DFT results

| compound | space group | system | functional | remark | result | observed |
|---|---|---|---|---|---|---|
| MoW$_2$GeSi$_5$ | Cm, no. 8 | neutral vacant Si site (next to 1 Ge, 1 Mo, 4 Si and 4 W), 27-atom cell, from the pure elements | SevenNet-0 (machine-learned potential) | - | defect formation energy 1.17 eV | - |
| MoCrCa$_2$O$_8$ | I-4m2, no. 119 | - | TPSS | doubtful | E$_f$ -2.40 eV per atom | - |
| SrSi2 | - | (11-20) film, about 10 Å thick | PBE | doubtful | density of states within about 0.2 eV of the Fermi energy 0.254 states/eV per atom | - |
| wurtzite GaAs | P63mc | (11-20) surface, 4.0 Å film | PW91 | - | VBM depth below vacuum 5.55 eV | GaAs (F-43m): ionisation energy = 5.56 eV |
| InS | P63/mmc | - | PBE+D3(BJ) | - | unit-cell parameter a 3.869 angstrom; lattice constant c 16.12 angstrom; density ρ 4.667 g cm⁻³; ⟨d$_{NN}$⟩ 2.528 angstrom; average interlayer spacing 8.061 angstrom | InS (Pnnm): density = 5.18 g/cm³ |
| ordered Sc$_{0.6}$In$_{0.4}$N | I4/mmm, no. 139 | - | r2SCAN | doubtful: it includes the strain energy of another functional's geometry | E$_f$ -1.26 eV per atom | - |
| ordered WS$_{1.5}$Te$_{0.5}$ | Pmn2$_1$, no. 31 | - | r²SCAN+D3(BJ) | - | volume 19.9 Å3/atom | - |
| GeSi$_3$C$_3$Sn | Cm, no. 8 | - | PBEsol | doubtful: the average over energy may be far from the value at the Fermi level itself, and can even change the other way | density of states within about 0.4 eV of the Fermi energy 0.145 states/eV per atom | - |
| 2H-WSSe | - | isolated sheet, 1 layer | PBE+D3(BJ) | doubtful | VBM depth below vacuum 5.02 eV | - |
| Ni$_3$Fe$_2$Mn (110) surface | Pmmm, no. 47 | 4.0 Å film | PBEsol | - | net spin moment 1.91 Bohr magnetons per atom | - |
| ZnSiSb$_2$ (11-20) surface | R3m, no. 160 | 10.7 Å film | PBE | doubtful | density of states within about 0.2 eV of the Fermi energy 0.240 states/eV per atom | - |
| Hf$_2$GeSiO$_8$ | C2/m, no. 12 | - | r2SCAN | - | unit-cell parameter a 9.145 angstrom; b 5.995 angstrom; lattice constant c 4.588 angstrom; density ρ 7.735 g cm⁻³; ⟨d$_{NN}$⟩ 1.865 angstrom; angle between the a and c axes of the conventional cell 91.31 deg | - |
| ordered Ta$_{0.75}$Nb$_{0.25}$C | Pm-3m, no. 221 | - | PBE | - | density ρ 12.63 g cm⁻³; ⟨d$_{NN}$⟩ 2.240 angstrom; unit-cell parameter a 4.479 angstrom; mean nearest-neighbour (NN) distance of tantalum for a coordination number of 6 2.240 angstrom; mean nearest-neighbour (NN) distance of niobium for a coordination number of 6 2.240 angstrom | - |
| SnZrSe$_4$ | P2/m, no. 10 | - | optB88-vdW | - | volume 27.1 Å3/atom | - |
| Al$_3$B$_2$P$_5$ (100) surface | Imm2, no. 44 | 3.6 Å film | PBEsol | - | theoretical direct band gap 1.804 eV | - |
| barium manganese arsenide (BaMn$_2$As$_2$) | I4/mmm, no. 139 | Pb incorporated on the As sublattice, 1 in 10 | PBE | not the ground state | unit-cell parameter a 3.937 angstrom; lattice constant c 13.63 angstrom; mean distance between the dopant and its 4 nearest neighbours 2.660 angstrom; volumetric strain based on volume per atom 3.033 % | - |